Calculated properties

Calculations on an InTe(110)/Cu(110) junction, fit 2 with r²SCAN+rVV10 yield a work of separation per unit area of 1.77 J/m2, a shortest film–substrate distance of 2.60 Å and a contact potential difference Φ(InTe) − Φ(Cu) of -0.127 eV.
Calculations on a LaScO3(100)/CdTe(110) junction with r²SCAN+rVV10 yield a work of separation per unit area of 0.464 J/m2, a shortest film–substrate distance of 2.21 Å and an interface dipole Δ of -0.920 eV.
With r²SCAN+rVV10, we obtain for Sb(0001) on B2O3(01−11) (trigonal boria structure) (remark: this method failed a lab check: a work of adhesion's change between two substrates) an interface separation energy of 0.180 J/m2, a work of adhesion (limited to the metal's work of cohesion) of 0.178 J/m2 and a contact angle of 114 deg.
With r²SCAN+rVV10, we obtain for a TaN(10-10) [P-6m2]/GaO2H(100) junction (remark: this method failed a lab check: work of separation) a work of separation per unit area of 1.17 J/m2.
With r²SCAN+rVV10, we obtain for a TiSi2(021) [Cmcm]/Y5Si3(10-10) junction a work of separation per unit area of 2.71 J/m2, a shortest film–substrate distance of 2.41 Å and a contact potential difference Φ(TiSi2) − Φ(Y5Si3) of 1.91 eV.
Calculations on a TiGe2(010)/Au(111) junction with r²SCAN+rVV10 yield a work of separation per unit area of 2.31 J/m2, a shortest film–substrate distance of 2.50 Å and a contact potential difference Φ(TiGe2) − Φ(Au) of -0.614 eV.
Calculations on a CdSnAs2(100)/BaSnO3(110) junction, fit 3 with r²SCAN+rVV10 yield a work of separation per unit area of 0.827 J/m2, a shortest film–substrate distance of 1.83 Å and an interface dipole Δ of 0.396 eV.
With r²SCAN+rVV10, we obtain for a hexagonal MoS2(0001)/SrTiO3(100) junction, fit 2 a work of separation per unit area of 0.526 J/m2, a shortest film–substrate distance of 2.84 Å and an interface dipole Δ of -0.170 eV.
Calculations on Pm-3m SmRh(110) on P21 Te2O5(10-1), fit 3 with r²SCAN+rVV10 (remark: this method failed a lab check: work of separation) yield a work of separation per unit area of 4.10 J/m2.
With r²SCAN+rVV10, we obtain for Fm-3m KCl(110) on Fddd Sc2S3(001), fit 2 a work of separation per unit area of 0.636 J/m2, a shortest film–substrate distance of 2.56 Å and an interface dipole Δ of -1.16 eV.
Calculations on a V3Sb(100)/Nb3Te4(10-10) junction with r²SCAN+rVV10 yield a work of separation per unit area of 1.94 J/m2 and a shortest film–substrate distance of 2.50 Å.
With r²SCAN+rVV10, we obtain for a BaMoO3(110)/ZrRu(110) junction a work of separation per unit area of 2.55 J/m2, a shortest film–substrate distance of 2.04 Å and a contact potential difference Φ(BaMoO3) − Φ(ZrRu) of -0.753 eV.
Calculations on a NbPd3(101)/Cu(111) junction, fit 3 with r²SCAN+rVV10 yield a work of separation per unit area of 3.69 J/m2, a shortest film–substrate distance of 2.37 Å and a contact potential difference Φ(NbPd3) − Φ(Cu) of -0.307 eV.
With r²SCAN+rVV10, we obtain for an Ag2F(10-10)/PtSi(011) junction a work of separation per unit area of 2.22 J/m2, a shortest film–substrate distance of 1.64 Å and a contact potential difference Φ(Ag2F) − Φ(PtSi) of 0.0230 eV.
With r²SCAN+rVV10, we obtain for a Bi2Te2S(0001)/RbO(011) junction a work of separation per unit area of 0.404 J/m2, a shortest film–substrate distance of 3.68 Å and an interface dipole Δ of 2.82 eV.
With r²SCAN+rVV10, we obtain for P-4m2 AlInP2(100) [zincblende (110)] on F-43m InP(110) a work of separation per unit area of 1.94 J/m2, a shortest film–substrate distance of 2.38 Å and an interface dipole Δ of 0.147 eV.